Simulation summary

| Crystal | Case | Theory | Remark | Result |
|---|---|---|---|---|
| gas-phase oxidative addition of CH₃OH to Ir(Me-amd)(CO) to give IrH(Me-amd)(CH₃O)(CO) | Me-amd: N,N'-dimethylacetamidinate | PW6B95-D3(BJ)//ωB97X-D3(BJ) | the same calculation in ωB97M-V missed its lab check on transition metals' reaction enthalpies | ΔH of reaction at 298 K -119.9 kJ/mol |
| abstraction reaction VCl₄ + SiCl₃ → VCl₃ + SiCl₄ in the gas phase | - | PW6B95-D3(BJ)//ωB97X-D3(BJ) | the same calculation in ωB97M-V missed its lab check on transition metals' reaction enthalpies | ΔH of reaction at 298 K -165.5 kJ/mol |
| Pt(CH₃)₂(CO)₂ + CH₃CH₂OH → Pt(CH₃CH₂O)(CH₃)(CO)₂ + CH₄ (gas-phase protonolysis) | - | PBE0-D3(BJ)//ωB97X-D3(BJ) | the same calculation in ωB97M-V missed its lab check on transition metals' reaction enthalpies | ΔH of reaction at 298 K -13.0 kJ/mol |
| gas-phase oxidative addition Mo(CH2CHCH2)Cp(CO) + HI → MoH(CH2CHCH2)CpI(CO) | - | r2SCAN-D4//ωB97X-D3(BJ) | the same calculation in ωB97M-V missed its lab check on transition metals' reaction enthalpies; the path may end in a higher isomer of the product | ΔH of reaction at 298 K -152.5 kJ/mol |
| Ti(OH)₃I + H₂O → Ti(OH)₄ + HI (gas-phase protonolysis) | - | PBE0-D3(BJ)//ωB97X-D3(BJ) | the same calculation in ωB97M-V missed its lab check on transition metals' reaction enthalpies | ΔH of reaction at 298 K 27.1 kJ/mol |
| homogeneous gas reaction of CoCl₂ with N₂O yielding CoOCl₂ and N₂ by transfer of an oxygen atom | - | CCSD(T)//ωB97X-D3(BJ) | the same calculation in ωB97M-V missed its lab check on transition metals' reaction enthalpies; a large T1 diagnostic | ΔH of reaction at 298 K -34.3 kJ/mol |
| gas-phase protolysis Ir(EtCp)(CO)2 + CH3OH → Ir(CH3O)(CO)2 + EtCpH | EtCpH: 1-ethylcyclopentadiene | ωB97M-V//ωB97X-D3(BJ) | this method missed its lab check on transition metals' reaction enthalpies | ΔH of reaction at 298 K 169.0 kJ/mol; reaction Gibbs free energy (T = 100 °C, p = 1 bar) 158.6 kJ/mol; reaction Gibbs free energy (T = 200 °C, p = 1 bar) 155.8 kJ/mol; reaction Gibbs free energy (T = 300 °C, p = 1 bar) 153.1 kJ/mol; reaction Gibbs free energy (T = 400 °C, p = 1 bar) 150.5 kJ/mol |
| the gas-phase protolysis PtH(CH3)(CO)2 + H2 → PtH2(CO)2 + CH4 | - | ωB97M-V//ωB97X-D3(BJ) | this method missed its lab check on transition metals' reaction enthalpies | ΔH of reaction at 298 K -68.2 kJ/mol; reaction Gibbs free energy (T = 100 °C, p = 1 bar) -73.4 kJ/mol; reaction Gibbs free energy (T = 200 °C, p = 1 bar) -74.8 kJ/mol; reaction Gibbs free energy (T = 300 °C, p = 1 bar) -75.9 kJ/mol; reaction Gibbs free energy (T = 400 °C, p = 1 bar) -76.8 kJ/mol |
| the gas-phase ligand exchange NiCl2 + SiH2Cl2 → NiHCl + SiHCl3 | - | PBE0-D3(BJ)//ωB97X-D3(BJ) | not checked against measurements | ΔH of reaction at 298 K 51.1 kJ/mol |
| gas-phase protolysis Pt(CH3)(cod)(OH) + H2O → Pt(cod)(OH)2 + CH4 | cod: 1,5-cyclooctadiene | PW6B95-D3(BJ)//ωB97X-D3(BJ) | the same calculation in ωB97M-V missed its lab check on transition metals' reaction enthalpies | ΔH of reaction at 298 K -13.3 kJ/mol |
| bimolecular gas-phase exchange Al(CH₃)₂Cl + SiH(CH₃)₃ → AlH(CH₃)₂ + SiCl(CH₃)₃ | - | CCSD(T)//ωB97X-D3(BJ) | not checked against measurements | ΔH of reaction at 298 K 60.3 kJ/mol |
| SiH₂Cl₂ + CH₃C(O)OH → SiHCl₂OC(CH₃)(O) + H₂ (gas-phase protonolysis) | - | PW6B95-D3(BJ)//ωB97X-D3(BJ) | - | ΔH of reaction at 298 K -82.4 kJ/mol |